Formula, Symmetry, System, Theory, Result
LiAuS, Cmcm, -, HSE06, density 5.743 g/cm³; mean distance to the nearest neighbour 2.344 Å; lattice constant a 4.490 Å; lattice constant b 10.31 Å; lattice constant c 5.893 Å; mean distance from S to its 4 nearest neighbours 2.354 Å
AgAuZnGeTe4, I-4, (1+1) SL, r2SCAN, density 6.554 g/cm³; mean distance to the nearest neighbour 2.668 Å; lattice constant a 6.303 Å; lattice constant c 12.16 Å; mean distance from Ag to its 4 nearest neighbours 2.784 Å; mean distance from Au to its 4 nearest neighbours 2.722 Å